r2SCAN predicts that Ag3CuAl3 (I4mm) has a lattice constant a of 2.964 Å and a lattice constant c of 24.68 Å.

PBEsol gives a (110)-oriented Sn3Se4 surface (C2/m) (slab thickness = 7.6 Å) a surface energy of 0.35 J/m².

r2SCAN gives Rh at the Ir position (Rh_Ir) (4-fold site) in Sn2Ir2Ba (Cmme) (1 in every 12 substituted) a substitution energy of -0.50 eV.

LDA predicts that Sn3TeSe3 (P21/m) has a volume of 28.5 Å³ per atom.

optB88-vdW gives a neutral Rh-on-Pt antisite defect (Rh_Pt) in PtRhY (Imma) (36-atom supercell, elemental reference states) (remark: doubtful: it includes the strain energy of another functional's geometry) a defect formation energy of 0.47 eV.

MS-PBEl gives O at the P position (O_P) in Cu4CaP2 (R-3m) (1 in every 8 substituted) a density of states within about 0.4 eV of the Fermi level of 0.203 states/eV per atom.

r2SCAN+D3(BJ)-ATM+SOC gives a (100)-oriented ordered Hg0.4Zn0.6S0.8Se0.2 surface (I-4m2) (slab thickness = 5.9 Å) (remark: doubtful: it includes the strain energy of another functional's geometry) a surface energy of 0.53 J/m².

HSE06 predicts that a neutral Fe-on-Mo antisite defect (Fe_Mo) in Mo2FeKO8 (P-3) (36 atoms per supercell) has a calculated widest gap near the Fermi level of 3.052 eV, a calculated gap between filled and empty levels of 3.052 eV, a net spin moment of the cell of 17 μB and a largest spin moment on one atom of 4.194 μB.

r2SCAN predicts that the (110) surface of V5Mo4 (I4/mmm) (19.3 Å film) has a mean distance to the nearest neighbour of 2.603 Å, a distance between the film's outermost nuclei of 17.29 Å and a shortest distance between two atoms of 2.559 Å.

rVV10 gives SnV2TaS8 (P2/m) a density of states within about 0.4 eV of the Fermi level of 0.550 states/eV per atom, a spin polarisation near the Fermi level of 60.82 % and a largest spin moment on one atom of 1.442 μB.

HSE06 predicts that a (0001) film of Mg3Bi2 (about 14 Å thick, with As for the outermost Bi) has a calculated band gap of 0.75 eV.

HISS gives a (11-20)-oriented SnCdPb2Te4 surface (R3m) (slab thickness = 6.7 Å) a calculated smallest direct gap of 0.790 eV.